{"formula": "AgCu7", "sg": "No. 69", "xc": "r2SCAN", "unit cell dimension a [angstrom]": 5.193, "cell length b [angstrom]": 7.227, "cell parameter along the c axis [angstrom]": 10.41}
{"formula": "V3Mo2Pd", "sg": "No. 123", "case": "Fe replacing vanadium (Fe(V)) (next to 4 Mo, 4 Pd and 6 V), on 1 of 12 sublattice sites", "xc": "r2SCAN", "unit cell dimension a [angstrom]": 3.076, "cell parameter along the c axis [angstrom]": 9.091, "avg. dopant–NN distance (14 neighbors) [angstrom]": 2.834, "change in cell volume per atom [%]": -0.022}
{"formula": "InSiTe3", "sg": "No. 162", "case": "Rh replacing Te (Rh(Te)), on 1 of 18 sublattice sites", "xc": "r²SCAN+D3(BJ)", "unit cell dimension a [angstrom]": 6.960, "cell parameter along the c axis [angstrom]": 7.206, "mean nearest-neighbor distance d_NN of the dopant site [angstrom]": 2.419, "change in cell volume per atom [%]": -2.456}
{"formula": "SnSi6C", "sg": "No. 156", "case": "Sb replacing Sn (Sb(Sn)), on 1 of 4 sublattice sites", "xc": "r2SCAN", "unit cell dimension a [angstrom]": 3.791, "cell parameter along the c axis [angstrom]": 12.53, "mean nearest-neighbor distance d_NN of the dopant site [angstrom]": 2.199, "change in cell volume per atom [%]": 1.497}
{"formula": "YAg2Al2", "sg": "No. 67", "xc": "r2SCAN", "unit cell dimension a [angstrom]": 6.014, "cell length b [angstrom]": 6.062, "cell parameter along the c axis [angstrom]": 10.85}
{"formula": "TaV2 Laves phase", "sg": "No. 227", "case": "Cd replacing Ta (Cd(Ta)), on 1 of 8 sublattice sites", "xc": "r2SCAN", "unit cell dimension a [angstrom]": 7.123, "avg. dopant–NN distance (16 neighbors) [angstrom]": 3.047, "change in cell volume per atom [%]": 0.909}
{"formula": "CaZnIn", "sg": "No. 62", "case": "Ga replacing In (Ga(In)), on 1 of 8 sublattice sites", "xc": "r2SCAN", "unit cell dimension a [angstrom]": 7.432, "cell length b [angstrom]": 4.654, "cell parameter along the c axis [angstrom]": 8.076, "avg. dopant–NN distance (10 neighbors) [angstrom]": 3.034, "change in cell volume per atom [%]": -1.505}
{"formula": "Fr2TlAlF6", "sg": "No. 225", "case": "Si replacing Al (Si(Al)), on 1 of 4 sublattice sites", "xc": "r2SCAN", "unit cell dimension a [angstrom]": 9.212, "avg. dopant–NN distance (6 neighbors) [angstrom]": 1.700, "change in cell volume per atom [%]": 2.580}